According to r2SCAN on HSE06 geometries, the C–La complex (CO–LaZr) in monoclinic ZrO2 (P21/c) (charge 0, spin 1/2, on the O site with 4 Zr at a mean 2.21 Å, about C1 symmetry, nucleus: Zr with 6 O at 2.02 to 2.39 Å and 1 C at 2.15 Å, 2.15 Å from the atom with the most spin) (remark: the isotropic part is numerically unsure by about 3 MHz; the isotropic part lacks core polarization; in a test radical the isotropic part was over 25% off the all-electron value) has an isotropic ⁹¹Zr hyperfine coupling a of 10.9 MHz.